amorphous InGaZnO4 of low density (4.75 g/cm³), O atom (bonded to 2 In and 1 Zn; 3.97 Å from the defect) at an O vacancy (charge 0; the missing O was bonded to 1 In, 1 Ga and 2 Zn; nearest metals Zn at 2.1 Å, Ga at 2.2 Å, In at 2.3 Å, Zn at 2.4 Å and Zn at 3.0 Å)
functional: HSE06 on r²SCAN geometries
remark: such values missed their lab check; a learned potential made the glass
¹⁷O NMR quadrupolar coupling parameter C_Q: -5.70 MHz